Relaxed structures from a DFT study of As on Ga's site near the interface of Al2O3 on cation-terminated In0.5Ga0.5As(001)

They can include metastable forms and reference structures, such as a clean host or a free molecule. Learned potentials proposed many of the starting structures, and made any amorphous part.

A periodic cell (Al58As48Ga28H2In28O98), relaxed in r2SCAN:
262
Lattice="11.849 0 0 0 11.7451 0 0.4268 0.5867 31.418" pbc="T T T"
In 6.547 5.599 0.038
In 0.494 0.07 0.112
Ga 9.09 3.082 0.075
O 7.908 10.601 0.112
Ga 2.68 3.281 0.241
In 11.438 6.601 0.31
In 6.152 0.058 0.424
Ga 8.991 9.273 0.847
Ga 2.946 9.168 0.899
As 4.387 4.74 1.518
As 10.254 4.688 1.649
As 7.649 1.806 1.662
As 7.548 7.474 1.748
As 1.699 1.674 1.845
As 1.561 7.479 1.858
As 10.555 10.776 1.906
As 4.458 10.653 2.016
In 0.068 3.24 3.133
In 5.94 3.286 3.093
Ga 9.038 0.387 3.242
Ga 3.125 6.097 3.208
Ga 8.904 6.087 3.247
In 6.033 8.987 3.301
Ga 3.039 0.371 3.414
In 0.102 9.132 3.353
As 7.655 10.576 4.648
As 4.479 1.833 4.742
As 10.326 1.873 4.725
As 1.702 4.664 4.652
As 7.535 4.665 4.703
As 4.354 7.626 4.739
As 10.306 7.596 4.694
As 1.706 10.586 4.811
In 0.118 6.169 6.143
In 6.063 0.293 6.165
In 11.915 0.362 6.187
Ga 3.06 3.264 6.185
Ga 8.949 3.28 6.197
In 6.003 6.188 6.191
Ga 3.053 9.126 6.246
Ga 8.981 9.12 6.159
As 10.337 4.745 7.643
As 7.595 7.694 7.645
As 10.323 10.611 7.633
As 1.685 1.817 7.658
As 7.616 1.799 7.658
As 4.401 4.736 7.661
As 1.667 7.659 7.66
As 4.434 10.614 7.66
Ga 3.057 0.348 9.116
Ga 8.984 0.345 9.122
In 6.029 3.292 9.125
In 11.93 3.284 9.14
Ga 3.047 6.211 9.117
Ga 8.987 6.241 9.102
In 11.918 9.154 9.113
In 6.008 9.155 9.156
As 4.428 1.827 10.573
As 10.338 1.812 10.614
As 1.664 4.796 10.589
As 7.617 4.803 10.584
As 4.406 7.657 10.602
As 10.334 7.693 10.6
As 1.659 10.637 10.571
As 7.607 10.653 10.592
Ga 3.067 3.331 11.995
Ga 3.001 9.136 12.009
Ga 8.954 9.173 12.044
In 11.932 0.342 12.106
In 6.059 0.423 12.078
Ga 8.994 3.352 12.05
In 6.046 6.258 12.122
In 11.947 6.263 12.111
As 4.402 10.607 13.382
As 1.711 1.902 13.451
As 7.628 1.951 13.543
As 4.416 4.758 13.523
As 10.283 10.61 13.54
As 10.347 4.799 13.573
As 1.65 7.767 13.608
As 7.622 7.774 13.593
Ga 3.092 0.368 14.78
Ga 8.99 0.445 14.96
In 12.018 3.352 15.006
Ga 3.071 6.245 14.972
In 5.988 9.322 14.993
In 5.968 3.322 15.088
Ga 8.986 6.28 15.06
In 11.758 9.12 15.123
As 1.588 10.815 16.241
As 4.522 1.548 16.373
As 10.476 1.782 16.406
As 4.494 7.706 16.441
As 7.428 10.986 16.43
As 1.769 4.817 16.491
As 7.596 4.854 16.517
As 10.258 7.65 16.759
Ga 2.801 9.109 17.439
Ga 3.057 2.993 17.599
Ga 8.614 9.352 17.735
Ga 9.137 3.312 17.765
In 6.486 6.805 17.919
In 0.408 0.625 18.029
In 0.303 6.217 18.232
O 1.48 7.972 18.184
In 6.057 0.564 18.509
O 1.619 2.252 18.61
H 10.058 4.262 18.626
O 8.205 2.012 18.672
O 7.341 8.471 18.736
O 4.353 3.327 18.899
O 2.681 10.023 19.129
O 8.705 10.495 19.265
O 4.045 0.772 19.543
O 3.516 5.894 19.589
Al 1.295 8.918 19.642
Al 4.824 4.789 19.737
O 0.78 4.754 19.797
O 6.187 5.944 19.81
O 5.588 10.407 19.787
O 11.48 9.426 19.915
O 11.622 11.889 19.958
Al 1.221 3.091 20.087
Al 3.892 10.857 20.131
Al 10.222 10.743 20.166
Al 7.199 9.789 20.296
Al 8.334 1.712 20.373
O 6.581 1.383 20.543
Al 4.364 2.234 20.538
O 11.734 7.059 20.468
O 11.533 2.606 20.831
Al 3.15 6.77 20.982
O 2.287 8.269 20.976
O 9.527 0.595 21.147
O 2.731 3.081 21.138
O 5.367 3.722 21.071
O 8.655 3.258 21.33
Al 0.434 5.639 21.256
Al 6.251 6.774 21.39
O 7.17 8.291 21.378
Al 10.968 8.402 21.388
O 9.577 9.641 21.502
Al 11.452 0.923 21.652
O 3.12 10.631 21.816
Al 10.366 3.363 21.948
Al 6.936 3.745 21.905
O 7.329 11.031 21.85
O 4.58 6.896 22.01
O 4.463 1.116 22.065
O 2.09 5.713 22.051
Al 6.198 0.67 22.261
O 1.313 1.013 22.329
O 10.986 4.979 22.278
O 6.982 5.47 22.387
O 9.873 7.411 22.499
Al 2.163 9.223 22.501
Al 2.831 4.114 22.578
Al 8.468 8.536 22.617
O 0.35 8.984 22.573
Al 2.958 0.439 22.732
Al 9.048 11.242 22.718
O 10.962 11.389 22.943
O 6.746 2.388 22.981
O 10.986 2.278 23.218
O 4.176 4.682 23.548
Al 10.26 6.071 23.555
O 1.473 3.733 23.67
Al 3.814 6.529 23.736
O 2.915 8.077 23.667
O 8.879 0.939 23.841
Al 1.042 2.001 23.811
O 8.725 9.845 23.831
Al 11.826 10.18 23.852
O 7.601 7.628 23.951
Al 7.271 5.936 24.089
O 1.783 10.274 24.135
O 6.22 12.035 24.212
O 2.82 1.331 24.287
O 8.955 5.12 24.251
Al 7.369 1.603 24.397
O 11.749 6.366 24.494
O 5.26 6.683 24.747
Al 1.123 5.098 24.802
Al 10.275 1.561 24.863
Al 2.418 8.936 25.14
O 12.069 1.326 25.198
O 6.758 4.648 25.179
Al 4.977 4.671 25.211
O 2.667 5.808 25.219
Al 8.202 8.858 25.193
O 11.06 9.511 25.29
O 6.365 9.465 25.412
O 9.507 7.493 25.593
Al 8.518 4.028 25.686
Al 3.698 1.443 25.836
O 10.237 3.264 25.781
Al 11.418 7.742 25.78
Al 6.078 11.169 25.755
O 7.85 2.372 25.863
O 4.571 3.032 25.92
Al 5.41 8.076 25.894
O 1.011 4.25 26.349
O 1.275 8.239 26.264
O 3.749 8.659 26.253
O 9.745 12.157 26.252
O 4.575 11.769 26.427
Al 10.288 10.441 26.728
Al 0.735 0.971 26.819
O 8.604 9.618 26.77
O 4.512 5.326 26.923
Al 2.62 5.024 27.04
O 2.389 1.434 27.071
Al 11.391 3.585 27.112
O 11.149 6.494 27.099
Al 9.384 6.567 27.089
O 6.562 7.393 27.095
O 12.1 11.111 27.108
O 6.938 11.962 27.147
O 8.675 4.975 27.218
Al 8.435 1.21 27.307
Al 2.617 8.015 27.641
Al 4.849 3.614 27.712
O 11.545 1.978 27.866
O 1.924 6.368 28.003
Al 7.623 8.758 28.085
O 3.1 3.728 28.209
Al 5.574 6.286 28.164
O 10.841 9.358 28.221
Al 5.44 12.033 28.308
O 4.916 2.017 28.392
O 8.594 2.608 28.423
O 6.217 4.576 28.499
Al 12.116 6.121 28.495
O 8.863 7.382 28.503
O 4.159 7.494 28.484
O 6.057 9.645 28.467
Al 12.236 10.31 28.641
Al 3.085 1.871 28.719
Al 7.95 4.175 28.707
O 11.725 4.411 28.708
O 1.982 9.443 28.729
O 9.264 12.01 28.799
O 3.727 11.822 29.083
Al 10.661 1.238 29.253
Al 9.998 8.406 29.483
Al 5.201 8.515 29.476
O 8.451 9.448 29.546
O 11.441 7.117 29.715
O 6.218 7.079 29.759
Al 3.048 10.423 29.78
Al 8.096 11.119 29.774
O 11.791 11.646 29.766
O 6.534 11.981 29.798
O 1.72 2.038 29.891
Al 0.642 3.449 30.022
O 8.324 4.695 30.413
O 10.882 2.577 30.542
O 4.204 9.349 30.626
H 4.142 3.21 30.688
O 1.498 4.578 31.044
O 10.481 8.796 31.189
O 2.186 10.769 31.268

A periodic cell (Al116As97Ga55H4In56O196, charge +2), relaxed in HSE06:
524
Lattice="11.849 11.7451 0 -11.849 11.7451 0 0.4268 0.5867 31.418" pbc="T T T"
In -5.328 5.645 0.045
In -5.335 17.396 -0.001
Ga -2.768 3.125 0.08
O -3.978 10.572 0.146
O 7.876 10.565 0.12
In -11.326 11.84 0.108
In 0.521 11.829 0.079
Ga -2.767 14.876 0.064
Ga 2.673 15.066 0.233
Ga 2.687 3.322 0.251
In -0.423 6.603 0.28
In -0.438 18.355 0.259
In -5.706 11.789 0.474
In 6.15 11.782 0.454
Ga 2.951 9.144 0.827
Ga 8.976 9.259 0.844
Ga -8.911 9.153 0.872
Ga -2.873 9.26 0.853
As 4.409 4.759 1.517
As 4.399 16.494 1.524
As -1.588 16.454 1.645
As -1.588 4.706 1.657
As -4.192 13.549 1.651
As 7.652 13.539 1.655
As -4.305 7.458 1.772
As 1.562 7.467 1.819
As -10.136 13.42 1.844
As 1.706 13.413 1.822
As -4.31 19.198 1.752
As 1.547 19.203 1.825
As -1.285 10.771 1.873
As 10.558 10.765 1.88
As -7.407 10.625 2.032
As 4.441 10.619 2.004
In 0.06 3.224 3.112
In -5.903 15.016 3.065
In 0.06 14.965 3.099
In 5.941 15.012 3.07
Ga 3.116 6.09 3.194
Ga -2.809 12.112 3.22
Ga 9.035 12.107 3.227
Ga -2.944 17.814 3.247
Ga 3.114 17.829 3.198
Ga -2.94 6.072 3.259
In -5.829 8.963 3.295
In 6.017 8.962 3.279
In 0.104 9.117 3.302
In 0.1 20.857 3.311
Ga -8.82 12.096 3.417
Ga 3.027 12.093 3.395
As 1.7 4.636 4.632
As -4.193 10.542 4.63
As 7.646 10.537 4.628
As 1.695 16.373 4.63
As -1.522 1.848 4.711
As -4.315 4.626 4.694
As -7.497 7.6 4.739
As -1.529 7.589 4.677
As 4.353 7.604 4.734
As -7.362 13.562 4.722
As -1.519 13.595 4.706
As 4.479 13.555 4.715
As -4.313 16.37 4.692
As -1.535 19.326 4.677
As -10.153 10.544 4.797
As 1.697 10.548 4.789
In 0.116 6.139 6.105
Ga -2.87 9.086 6.145
Ga 8.975 9.082 6.137
In -5.79 12.003 6.123
In 6.052 12.002 6.119
In 0.056 12.065 6.147
In 0.114 17.877 6.104
In 0.058 0.323 6.151
Ga -2.908 3.237 6.189
Ga 3.056 3.23 6.165
In -5.85 6.144 6.163
In 5.994 6.141 6.155
Ga -8.802 9.089 6.238
Ga 3.042 9.091 6.232
Ga -2.907 14.977 6.188
Ga 3.051 14.97 6.162
As 1.682 1.762 7.63
As -1.503 4.711 7.614
As 4.403 4.695 7.644
As -4.253 7.635 7.625
As 1.655 7.611 7.645
As 7.592 7.63 7.613
As -7.405 10.579 7.639
As -1.521 10.572 7.618
As 4.434 10.583 7.634
As 10.325 10.569 7.609
As -4.241 13.475 7.647
As 1.677 13.504 7.629
As 7.597 13.482 7.641
As -1.504 16.449 7.615
As 4.401 16.437 7.641
As 1.661 19.346 7.644
In 0.079 3.234 9.087
Ga -2.86 6.177 9.081
Ga 3.034 6.155 9.092
In -5.839 9.1 9.111
In 0.056 9.1 9.088
In 6 9.092 9.089
Ga -8.795 12.04 9.09
Ga -2.871 12.02 9.114
Ga 3.044 12.039 9.092
Ga 8.975 12.028 9.091
In -5.843 14.962 9.087
In 0.071 14.966 9.091
In 6.003 14.97 9.092
Ga -2.87 17.918 9.069
Ga 3.045 17.898 9.099
In 0.06 20.842 9.072
As -4.233 4.708 10.548
As -10.193 10.567 10.539
As -4.233 16.451 10.542
As 1.66 4.719 10.568
As -1.509 7.626 10.59
As 4.407 7.61 10.556
As -4.239 10.557 10.589
As 1.652 10.575 10.555
As 7.597 10.562 10.552
As -7.438 13.514 10.572
As -1.503 13.496 10.589
As 4.398 13.521 10.57
As 10.342 13.501 10.564
As 1.655 16.457 10.561
As 4.418 19.348 10.572
As -1.51 19.366 10.567
In 0.097 0.303 12.035
Ga -2.857 3.257 12.009
Ga 3.032 3.255 12.002
In 6.019 6.155 12.019
Ga -2.894 9.069 12.05
Ga 2.998 9.064 11.971
Ga 8.951 9.084 11.993
In -5.801 12.081 12.028
In 6.04 12.076 11.998
Ga -2.869 15.002 12.018
Ga 3.021 15.004 12.007
Ga 3.001 20.813 11.971
In -5.792 6.178 12.051
In 0.103 6.183 12.078
In 0.085 12.03 12.074
In 0.09 17.917 12.057
As -7.454 10.534 13.357
As 4.386 10.555 13.354
As 1.652 1.842 13.484
As -1.497 4.696 13.533
As 4.429 4.687 13.493
As 7.616 7.62 13.508
As -1.532 10.523 13.511
As 10.303 10.545 13.455
As -4.229 13.592 13.513
As 1.641 13.602 13.514
As 7.609 13.573 13.489
As 4.425 16.442 13.477
As -1.502 16.454 13.544
As -4.216 7.61 13.596
As 1.685 7.668 13.576
As 1.651 19.404 13.553
Ga -8.767 12.045 14.749
In 5.944 9.118 14.83
Ga 3.045 12.027 14.769
In -5.882 9.17 14.9
Ga -2.88 12.055 14.902
Ga 9.021 12.095 14.873
Ga 3.084 17.911 14.929
Ga 3.076 6.132 14.956
In -5.869 14.998 15.029
In 5.978 14.992 14.988
Ga -2.88 17.899 15.009
In -0.059 20.809 14.998
In 0.09 3.287 15.058
Ga -2.824 6.108 15.073
In -0.048 9.012 15.055
In 0.008 14.98 15.095
As -10.28 10.749 16.195
As 1.583 10.719 16.231
As -4.404 10.776 16.325
As 7.378 10.808 16.292
As -7.322 13.24 16.325
As 4.547 13.224 16.316
As 4.545 7.617 16.439
As 1.818 16.406 16.441
As 4.454 19.374 16.425
As 1.773 4.726 16.493
As -1.507 13.363 16.516
As 10.361 13.427 16.459
As 7.628 16.324 16.533
As -4.169 16.368 16.544
As -1.486 19.241 16.642
As -1.448 7.463 16.688
Ga 2.909 9.098 17.428
As 8.861 9.265 17.392
Ga 2.839 20.886 17.444
Ga -3.088 9.122 17.506
Ga -8.784 14.645 17.614
Ga 3.08 14.597 17.652
In -5.454 6.48 17.79
In 6.516 6.564 17.835
In 0.356 0.537 17.956
In 0.384 12.246 18.021
Ga 8.845 14.597 17.986
Ga -2.975 14.596 18.053
O 1.544 8.037 18.162
O 1.451 19.85 18.244
In 0.522 6.213 18.308
In -5.751 12.158 18.281
In 6.044 12.21 18.327
O -4.461 8.166 18.398
O 9.71 10.39 18.352
O 7.683 8.455 18.494
O 1.611 2.125 18.557
O 1.647 13.82 18.629
In 1.299 17.797 18.557
O 7.842 13.222 18.904
O -7.524 15.074 18.93
O -4.001 13.26 18.951
O 4.286 15.12 18.98
H -2.259 3.693 19.06
O 2.861 10.041 19.112
O -9.048 10.102 19.127
O -3.086 10.167 19.129
H -2.231 15.485 19.085
O 3.313 6.014 19.506
Al 1.387 9.014 19.601
O -7.458 12.466 19.614
O 4.35 12.47 19.626
O 3.253 17.791 19.587
O 0.684 4.604 19.739
O -6.107 10.248 19.678
O 5.789 10.297 19.748
O -5.824 17.6 19.743
Al 1.358 20.855 19.682
Al 4.537 4.841 19.751
Al -4.612 9.3 19.767
Al 4.535 16.609 19.838
O 5.973 17.644 19.78
O -0.304 9.36 19.863
O 0.842 16.254 19.895
O -0.064 23.421 19.898
Al 1.175 2.956 20.047
Al 7.23 9.322 20.048
Al 10.245 10.628 20.05
O -0.207 11.792 19.95
Al -1.643 10.637 20.143
Al -7.764 10.819 20.166
Al 4.067 10.809 20.186
Al 1.203 14.577 20.16
O -0.36 21.031 20.199
O -0.042 6.954 20.455
Al -7.445 14.015 20.584
Al 4.408 14.012 20.622
O 0.253 18.595 20.586
Al 8.046 13.246 20.717
O -0.335 2.447 20.818
O 8.817 9.688 20.83
Al -3.826 13.217 20.773
O -5.552 13.975 20.923
O 6.306 14.01 20.87
O -0.375 14.246 20.88
Al 3.034 6.779 21.003
O 2.286 8.329 20.954
O 9.628 12.214 21.005
O 2.333 20.146 20.992
O 2.608 2.92 21.078
O -2.271 12.223 21.138
Al 3.077 18.599 21.121
Al 0.433 5.488 21.225
O -4.631 8.205 21.198
O 2.652 14.609 21.172
O 7.005 8.068 21.255
Al -0.804 8.336 21.342
Al 6.085 6.585 21.381
Al -5.631 6.721 21.369
O -2.231 9.513 21.403
O -7.108 15.798 21.351
O 4.747 15.79 21.403
Al 0.537 17.106 21.387
Al 11.521 12.514 21.541
O -3.266 14.834 21.541
O 8.625 14.819 21.498
Al -0.506 19.861 21.489
Al -0.434 12.581 21.664
O -8.574 10.648 21.833
O 3.216 10.63 21.812
O -4.496 11.932 21.939
O 7.394 11.997 21.904
Al 6.791 15.431 21.919
Al -1.495 3.231 21.955
O 2.076 5.621 21.982
O 4.472 6.842 22.001
Al -1.552 15.039 22
Al -5.086 15.407 21.954
O 4.578 18.653 22.003
O 2.201 17.386 22.104
O -0.883 4.874 22.228
O 4.366 12.919 22.191
O -7.519 12.981 22.187
O -0.936 16.693 22.281
O 6.97 17.179 22.34
Al 3.073 4.075 22.428
Al 8.41 8.545 22.367
O -10.566 12.632 22.406
O 1.258 12.663 22.399
O -4.939 17.149 22.386
O -1.924 19.269 22.359
O -1.914 7.371 22.466
Al -3.317 8.532 22.494
O 0.37 9.039 22.536
Al 2.184 9.248 22.478
Al 3.127 15.791 22.503
Al 2.282 21.031 22.542
Al -5.848 12.829 22.642
Al 6.031 12.838 22.643
Al 9.017 11.512 22.718
O 0.476 20.67 22.708
O 10.914 11.267 22.801
Al -2.855 11.481 22.824
Al -8.926 12.127 22.844
Al 2.894 12.117 22.831
O -0.966 11.419 23.029
O -0.8 2.29 23.279
O -0.833 14.057 23.284
O -5.311 14.421 23.396
O 6.604 14.429 23.354
Al -1.539 6.01 23.49
O 8.647 9.931 23.5
Al -1.631 17.89 23.535
O 1.631 3.722 23.617
O 2.915 8.097 23.63
O 1.59 15.494 23.6
O 4.172 4.722 23.711
O -3.271 9.941 23.66
O 2.999 19.865 23.669
Al 1.054 2.041 23.795
Al 3.833 6.545 23.829
O -4.21 7.668 23.829
Al -0.015 10.212 23.822
Al 1.044 13.8 23.805
O 4.204 16.462 23.753
O -4.157 19.432 23.794
Al 0.039 21.983 23.829
O 8.936 12.843 23.938
Al 3.832 18.27 23.857
Al -4.535 5.97 24.047
O -2.987 12.882 23.975
O 1.823 10.334 24.064
Al -4.664 17.776 24.077
O 1.88 22.104 24.091
O -2.867 5.157 24.238
O -2.931 16.97 24.248
O -0.072 6.338 24.442
O -5.661 12.18 24.4
O 6.255 12.195 24.374
O -9.023 13.021 24.382
O 2.825 13.06 24.356
O -0.076 18.141 24.393
O 5.374 6.867 24.639
Al -4.492 13.486 24.627
Al 7.435 13.49 24.574
Al 1.215 5.096 24.724
Al 1.178 16.864 24.723
O 5.322 18.528 24.752
Al -1.529 13.424 24.941
Al 8.268 8.961 25.006
Al 10.343 13.445 24.956
Al -3.638 8.924 25.097
Al 2.437 8.977 25.085
Al 2.473 20.734 25.125
O 0.266 1.391 25.232
O 2.654 5.95 25.233
O -0.796 9.545 25.243
O 0.257 13.194 25.248
Al -6.794 16.253 25.227
O -5.061 16.507 25.244
O 2.631 17.689 25.239
O -0.781 21.351 25.235
O 6.432 9.569 25.336
Al 5.095 16.391 25.284
O 6.846 16.52 25.259
O -5.457 9.527 25.399
O -2.277 19.308 25.453
O -2.345 7.553 25.557
Al -3.268 4.147 25.733
Al -0.414 7.757 25.704
Al -3.311 15.896 25.703
Al -0.378 19.545 25.689
O -1.55 3.378 25.81
Al 5.458 8.19 25.84
O -1.598 15.116 25.788
Al -6.408 8.14 25.904
Al -5.733 11.202 25.889
Al 6.137 11.232 25.867
Al -8.132 13.155 25.911
Al 3.725 13.22 25.89
O 7.927 14.247 26.016
O -7.185 14.693 25.989
O 4.663 14.773 25.993
O -3.985 14.265 26.058
O 1.285 8.307 26.201
O 3.78 8.752 26.18
O 1.291 20.081 26.211
O 3.779 20.48 26.249
O 1.083 4.297 26.31
O -2.077 12.246 26.31
O 9.785 12.259 26.312
O 1.039 16.06 26.3
O 4.627 11.825 26.524
O 8.653 9.694 26.617
O -7.245 11.766 26.57
O -3.227 9.695 26.687
Al -1.535 10.501 26.702
Al 10.333 10.525 26.705
O 4.555 5.323 26.842
Al 0.767 12.788 26.847
Al 0.773 1.045 26.852
O 4.536 17.113 26.912
Al 2.655 5.1 27.014
O 6.607 7.467 27.02
Al 2.63 16.847 27.013
O -0.67 18.335 27.023
Al -2.432 18.414 26.99
Al -0.374 3.675 27.118
O -0.677 6.563 27.06
Al -2.442 6.657 27.07
O -5.258 7.466 27.105
O 0.278 11.17 27.058
O -9.426 13.219 27.144
O 2.422 13.225 27.12
Al -0.415 15.404 27.095
O 0.288 22.921 27.083
O -4.87 12.058 27.223
O 6.994 12.061 27.22
O -3.12 16.825 27.226
O -3.117 5.06 27.268
Al -3.367 13.051 27.403
Al 8.492 13.055 27.403
Al 2.644 8.085 27.57
Al 2.644 19.834 27.623
Al -6.97 15.395 27.746
Al 4.857 15.42 27.761
O -0.265 2.066 27.882
O -0.27 13.809 27.877
O 1.956 6.45 27.969
Al -4.191 8.843 28.039
Al 7.662 8.851 27.968
O 1.938 18.2 27.971
Al 5.628 6.332 28.069
O 3.136 3.809 28.207
O -0.996 9.454 28.209
O 3.103 15.551 28.199
Al 5.604 18.091 28.155
O -0.996 21.21 28.201
O 4.207 7.54 28.363
O -5.766 9.709 28.444
O 6.076 9.693 28.361
Al -6.405 12.104 28.378
Al 5.446 12.127 28.354
Al 0.276 17.954 28.434
O -2.951 19.24 28.39
Al 0.301 6.214 28.455
O -2.957 7.475 28.474
O -6.912 13.833 28.493
O 4.927 13.849 28.489
O 8.677 14.443 28.53
O -3.102 14.455 28.518
O -5.58 16.377 28.454
O 6.245 16.387 28.499
O 4.186 19.299 28.45
Al 0.412 10.393 28.602
Al 0.411 22.138 28.624
O -0.051 4.501 28.701
O 2.008 9.515 28.659
Al -3.837 16.006 28.705
Al 7.984 16.003 28.738
O -0.082 16.244 28.679
O 2.001 21.261 28.7
Al -8.741 13.697 28.778
Al 3.098 13.693 28.758
O -2.585 12.101 28.871
O 9.287 12.102 28.866
O 3.741 11.896 29.123
O -8.111 11.9 29.162
Al -1.191 13.103 29.257
Al 10.687 13.089 29.271
Al -6.622 8.572 29.445
Al 5.232 8.557 29.377
O 8.458 9.528 29.448
Al -1.847 20.226 29.427
Al -1.831 8.483 29.461
O -3.373 9.528 29.501
O 6.226 7.116 29.701
O -0.366 7.202 29.681
Al 3.067 10.463 29.736
O -0.03 11.739 29.722
O -0.398 18.938 29.661
O -0.019 23.48 29.747
O -5.635 7.126 29.768
Al -8.79 10.471 29.779
Al -3.751 11.174 29.802
Al 8.104 11.174 29.778
O 6.533 12.008 29.83
O 1.736 2.127 29.927
O -5.313 12.024 29.852
O 1.734 13.866 29.913
Al 0.662 3.535 30.044
Al 0.653 15.276 30.016
O -3.53 16.521 30.427
O -3.538 4.769 30.455
O 4.222 9.364 30.545
O -0.944 2.671 30.558
O -7.635 9.384 30.6
O -0.946 14.417 30.552
H -7.704 14.992 30.694
H 4.144 15.011 30.677
O 1.51 4.644 31.089
O 1.499 16.387 31.062
O -1.399 8.785 31.189
O 2.184 10.76 31.223
O -1.416 20.536 31.157
O -9.676 10.766 31.264
